Formula  Space group  System  Method  Result
V2H (vanadium hydride)  I4_1/amd, #141  neutral interstitial C atom (C_i), 24-atom cell  PBEsol  near-Fermi-level density of states (DOS, window half-width ≈ 0.4 eV) 0.575 states/eV per atom
Ru-Fe-Co-Ni compound Ru2Fe4CoNi5  I4mm, #107  -  r2SCAN  near-Fermi-level density of states (DOS, window half-width ≈ 0.4 eV) 0.770 states/eV per atom; spin polarisation in the vicinity of the Fermi level -25.76 %; maximum atom-resolved spin moment 2.928 Bohr magnetons
BaPtSi3 (barium platinum silicide)  I4mm, #107  neutral interstitial Si (Si_i), 25-atom cell  PBEsol  near-Fermi-level density of states (DOS, window half-width ≈ 0.4 eV) 0.315 states/eV per atom
Ti  Fm-3m, #225  neutral single vacancy (VTi), 27-atom cell  r2SCAN  near-Fermi-level density of states (DOS, window half-width ≈ 0.4 eV) 1.492 states/eV per atom